Calculated properties

Q: What does r2SCAN give for Ni interstitial in a-MgAl2O4 (charge +1 e, most stable site in each amorphous cell, cell-averaged) (remark: this method missed its lab check; a learned potential made the glass)?
A: The nearest-neighbour distance from Ni is 2.00 Å.

Task: estimate the r2SCAN result for a Ga atom (bonded to 4 O; 3.62 Å from the defect) at an O vacancy (charge +2; the missing O was bonded to 2 Ga and 1 Zn; nearest metals Ga at 1.7 Å, Ga at 2.0 Å, Zn at 2.3 Å, Ga at 2.6 Å and Ga at 2.7 Å) in amorphous Ga-Zn oxide (Ga:Zn = 1:1) (remark: not checked against measurements; a learned potential made the glass; without the cell's charged background, about 0.2 eV higher per unit of positive charge; with the core hole its sign may differ).
Answer: Ga 1s BE shift (initial state only) vs. mean Ga BE of the defect-free film 0.29 eV and ΔEB(Ga 1s, initial state) with respect to the same site in the defect-free cell 0.07 eV

Task: estimate the HSE06 result for a Ge2Si≡Si• center near the interface of HfO2/SiO2 with Si0.75Ge0.25(001) coherently strained to Si (0.6 Å into the Si0.75Ge0.25 from interface 4, the lower (001) face of Si0.75Ge0.25 against SiO2, total charge 0, reaction: Si-H + H2O → Si-OH + H2) (remark: one path at one site in one model; not checked against measurements).
Answer: initial-state energy relative to the isolated neutral passivated site and gas-phase H2O 0.44 eV, transition-state energy relative to the isolated neutral passivated site and gas-phase H2O 2.11 eV and final-state energy relative to the isolated neutral passivated site and gas-phase H2O 0.38 eV

Q: What does HSE06 give for nitrogen substituting for oxygen near the interface of amorphous HfO2 on amorphous In3GaZn2O8 (2.6 Å into the amorphous In3GaZn2O8 from interface 1, at a site bonded to 3 In + 1 Zn, Fermi level at the VBM of amorphous In3GaZn2O8, against N2 molecules and O2 molecules) (remark: one site in one model; not checked against measurements)?
A: The defect formation energy E_f for q = 0 is 5.06 eV and the defect formation energy E_f for q = -1 is 6.34 eV.

Task: estimate the r²SCAN+rVV10 result for SnS2 [P-3m1, trigonal] (1T polytype, uniaxial tension along [2-1-10], all other stress components relaxed) (remark: past the first instability in r2SCAN+rVV10; on a coarse k-mesh that may miss the band edges).
Answer: band gap at the r2SCAN+rVV10 ideal strength 0.06 eV

Task: estimate the r²SCAN+rVV10 result for Mg and Hf co-doped wurtzite GaN (8.33% and 8.33% of cation sites, respectively) (uniform switching path through layered-hexagonal, (0001) film, ε_biax = -2%, one quasirandom Ga40Mg4Hf4N48 cell) (remark: not checked against measurements).
Answer: polarization switching barrier 551.0 meV per formula unit, total energy change on polarization reversal with the dopant configuration frozen 4.0 meV per formula unit and Psp (half the switching charge along c) 135.8 μC cm⁻²

Task: estimate the r2SCAN result for polar o-Hf0.5Zr0.5O2 co-doped with cation-site Sc (3.12%) and anion-site F (1.56%) (0 GPa, Zr16Hf15ScO63F quasirandom supercell, single configuration) (remark: not checked against measurements).
Answer: computed band-gap energy (counting any defect levels) 4.55 eV

Q: What does RPBE//r²SCAN+rVV10 give for the removal of one surface atom as RhI4(g) on initially unpassivated rhodium (100) surface with iodine adsorbed to an areal density of 10.5 atoms/nm² (surface area of 1.15 nm² per cell) (remark: not checked against measurements; a rebuilt layer, which a real surface needn't reach; an upper bound; r2SCAN+rVV10's magnetism here may be an artefact)?
A: The energy required for removal at the least strongly held site found, any ligands being taken from the surface is 0.58 eV.

Q: What does r²SCAN on HSE06 geometries give for Ru on Ti's site in tetragonal SrTiO3 [I4/mcm] (charge +1, spin 3/2, about C1 symmetry, nucleus: O with 1 Ru at 1.95 Å, 1 Ti at 1.98 Å and 2 Sr at 2.68 to 2.69 Å, 1.95 Å from the atom with the most spin) (remark: some of the distortion may be the host's own; in a test radical the isotropic part was over 25% off the all-electron value)?
A: The a_iso(¹⁷O) is -4.33 MHz and the anisotropic ¹⁷O hyperfine coupling constant b (A∥ = a + 2b) is 3.20 MHz.

Task: estimate the PBEsol on HSE06 geometries result for the complex formed by an oxygen-site vacancy and silicon on the hafnium site in HfSiO4 [I41/amd, tetragonal] (charge -1, spin 1/2, about C1 symmetry, nucleus: O with 2 Si at 1.67 to 1.76 Å and 1 Hf at 2.23 Å, 1.76 Å from the atom with the most spin).
Answer: a_iso(¹⁷O) -13.6 MHz, anisotropic ¹⁷O hyperfine coupling constant b (A∥ = a + 2b) -4.83 MHz, nuclear quadrupole coupling constant of ¹⁷O 4.09 MHz and net spin within the atom's Voronoi cell 0.027 electrons

Q: What does rev-vdW-DF2 give for the band of the rock of CH3 bonded to Si (the 3rd highest in wavenumber of 3 such; one mode per cell) at the reacting site after the step O-H* + SiMe3(NMe2) → O-SiMe3* + HNMe2 on hydroxylated m-HfO2(001) (7.6 μ-OH per nm²) (in-plane cell area of 1.1 nm²) (remark: not checked against measurements; the product may have lower forms)?
A: The infrared intensity per cell for polarization perpendicular to the surface is 0.1 km/mol.

Task: estimate the r²SCAN+rVV10 result for the reaction O-H* + SiH2Cl2 → O-SiH2Cl* + HCl (first ligand exchange) on chlorinated α-Al2O3(0001) with surface densities of 5.1 nm⁻² terminal Cl and 5.1 nm⁻² bridging OH (in-plane supercell area of 1.37 nm²).
Answer: d_Si–O (newly formed bond, final state) 1.68 Å